First-principles data

With hybrid DFT (HSE06), we obtain for Be on Zn's site in MgZnO2 (Pmc21) (an ordered alloy) (remark: this charge state isn't settled) a distance from the Be atom to its nearest neighbour, O (charge +2) of 1.58 Å, a displacement of the Be atom from the lattice site (charge +2) of 0.30 Å, a distance from the Be atom to its nearest neighbour, O (charge 0) of 1.70 Å and a displacement of the Be atom from the lattice site (charge 0) of 0.04 Å.